Computed values

Compound; System; Theory; Remark; Mean static electronic polarizability [Å³]
gaseous SbCl2(OSiMe3); name: dichloro(trimethylsiloxo)antimony; ωB97M-V without VV10//ωB97X-D3(BJ); not checked against measurements; 19.4
gaseous Rh(iPr-amd)(C2H4); name: (N,N'-diisopropylacetamidinato)(ethylene)rhodium; ωB97M-V without VV10//ωB97X-D3(BJ); not checked against measurements; 26.1
gaseous Cr(CO)4(SMe2); name: tetracarbonyl(dimethyl sulfide)chromium; ωB97M-V without VV10//ωB97X-D3(BJ); not checked against measurements; 21.5